## AlN, Zn dopant on an Al site (ZnAl), charge 0, spin 1/2, about C3v symmetry, nucleus: Al with 4 N at 1.87 to 1.90 Å, 1.9 Å from the atom with the most spin, mean of 3 alike
r2SCAN on HSE06 geometries results
remark: the isotropic part lacks core polarization
isotropic ²⁷Al HFCC: -21.6 MHz
b(²⁷Al) = (A∥ − A_iso)/2: 0.71 MHz

## amorphous InGaZnO4 (cooled at 270 K/ps), O atom (neighbours Zn at 1.89 Å (which has 4 O), Zn at 1.94 Å (4 O), Zn at 2.08 Å (5 O), In at 2.11 Å (6 O)), defect-free, quenched sample 7, 1 eV broadening, energy scale calibrated to ZnO's measured peak
r2SCAN with a full core hole results
remark: such values missed their lab check; a learned potential made the glass
O K-edge absorption onset at a cross section of 0.25 Mb: 532.13 eV
O K-edge XAS centroid (528–548 eV): 538.88 eV
O K-edge XAS peak position (1st of 4 peaks): 533.9 eV
hν at the 2nd of 4 O K-edge absorption maxima: 536.2 eV
O K-edge absorption peak energy (3rd of 4 peaks): 538.4 eV
position of the 4th of 4 absorption peaks at the O K edge: 545.5 eV

## cristobalite-like GeSe2 (I-42d, No. 122), Pd dopant on a Ge site (PdGe)
r2SCAN+rVV10 with HSE06 band edges results
remark: less sure for a partly filled d or f shell
(+/0) donor level above the valence band: 0.25 eV
donor ionization energy (+/0): 2.12 eV
acceptor ionization energy (0/−): 0.92 eV
(0/−) acceptor level below the conduction band: 1.46 eV
(−/2−) double acceptor level above the valence band: 1.63 eV
(−/2−) double acceptor level below the conduction band: 0.75 eV

## HfO2 (Pca2_1, No. 29), defect pair of a C dopant on an O site and a Zr dopant on a Hf site (CO–ZrHf), charge +1, spin 1/2, on the O site with 4 Hf at a mean 2.18 Å, about C1 symmetry, nucleus: O with 3 Hf at 2.04 to 2.15 Å, 2.72 Å from the atom with the most spin
PBEsol on HSE06 geometries results
remark: the electron may be partly the host's own
¹⁷O isotropic hyperfine coupling constant: -7.52 MHz
¹⁷O anisotropic HFCC A_aniso (A∥ = A_iso + 2A_aniso): -6.01 MHz
eQV_zz/h at the ¹⁷O nucleus: 1.26 MHz
N↑ − N↓ in the atom's Voronoi cell: 0.042 electrons

## CH3CH(CH2)CH3 adsorbed on Al-terminated γ-TiAl(110) precovered with 4.4 Al(CH3) per nm², slab cell with a surface area of 1.37 nm²
RPBE//rev-vdW-DF2 results
remark: the same calculation in rev-vdW-DF2 missed its lab check on clean surfaces
formation energy relative to CH4(g) and H2(g): 3.90 eV
ΔΔE_ads vs. clean surface (positive = weaker binding): 0.55 eV

## otherwise hydrogen-covered silicon (110) face, band of the rock of PH2 bonded to Ge (one mode per cell) at the reacting site after the step PH3(g) → PH2* + H* (at two bonded surface atoms (bare Ge and bare Ge)), 1.3 nm² per periodic cell
rev-vdW-DF2 results
remark: not checked against measurements; the product may have lower forms
out-of-plane IR intensity per cell: 0.0 km/mol

## the aqueous cleavage of the In-As bond of In(OH)2(H2O)-AsH2 (a cluster model of InAs) by acetic acid, 3 further explicit waters, etchant at 1 mol/L, a path on which the metal first binds the new group
PBE0-D3(BJ)/SMD//B3LYP-D4 results
remark: this method missed its lab check; includes the metal's uptake of water; the metal may hold too few waters
TS3 free energy vs. free reactants (In-As bond rupture, 25 °C): 28.2 kJ mol⁻¹

## missing oxygen atom in amorphous In-Ga-Zn oxide with In, Ga and Zn in the atomic ratio 2:3:1, averaged over 3 sites with 2 Ga and 1 Zn around the O site
HSE results
remark: a learned potential made the glass; not checked against measurements
lowest single-hop migration barrier of the vacancy in charge state +2: 0.59 eV

## amorphous Ga-Zn mixed oxide with a molar Ga-to-Zn ratio of 1:2, O atom (neighbours Ga at 1.84 Å (which has 4 O), Ga at 1.84 Å (4 O), Ga at 1.96 Å (5 O)), defect-free, melt-quenched sample 4, broadened by 1 eV, energy scale aligned to the experimental peak of ZnO
r2SCAN with half a core hole results
remark: such values missed their lab check; a learned potential made the glass
O K-edge absorption onset at a cross section of 0.25 Mb: 532.60 eV
O K-edge XAS centroid (528–548 eV): 539.50 eV
O K-edge XAS peak position (1st of 2 peaks): 534.7 eV
hν at the 2nd of 2 O K-edge absorption maxima: 543.4 eV

## wurtzite ZnO with Ca on 25% of the cation sites, (0001) film at +3% biaxial strain, one quasi-random Zn36Ca12O48 cell, uniform polarization reversal through the layered hexagonal structure
r2SCAN+rVV10 results
remark: this method missed its lab check; real films switch at far lower fields
Ec,int from the path's maximum slope, forward direction: 10.8 MV/cm
theoretical intrinsic coercivity from the steepest slope of the polarization-reversal path, backward: 10.4 MV/cm

## product-side complex on the gas-phase ligand-exchange pathway from InH(CH3)2 + BH3 to InH2(CH3) + BH2CH3, multiplicity: singlet
ωB97X-D3(BJ) results
indium–carbon distance for the bond that the reaction cleaves: 3.54 Å
indium-carbon bond order from Mayer analysis for the bond that the reaction breaks: 0.00
boron–hydrogen distance for the bond that the reaction cleaves: 1.30 Å
boron-hydrogen bond order from Mayer analysis for the bond that the reaction breaks: 0.61
In–H distance (bond formed in the reaction): 1.96 Å
Mayer bond order of the In–H bond formed in the reaction: 0.34

## InAs, H dopant on an As site (HAs), uncharged, H shifted off its lattice site, akin to an interstitial next to a vacancy, 1E20 defects per cm³
PBEsol (partly with r2SCAN force constants) + T-matrix and Boltzmann transport results
remark: the same calculation in r2SCAN missed its lab check; from a small supercell, whose images affect the defect strongly; the host's gap nearly or wholly closes in this functional; rough, as a distortion around the defect is nearly unstable
mean phonon-defect scattering rate τ⁻¹ at a frequency of 0.5 THz: 0.56 ns⁻¹
mean phonon-defect scattering rate τ⁻¹ at a frequency of 1 THz: 55 ns⁻¹
mean phonon-defect scattering rate τ⁻¹ at a frequency of 1.5 THz: 70 ns⁻¹
mean phonon-defect scattering rate τ⁻¹ at a frequency of 2 THz: 63 ns⁻¹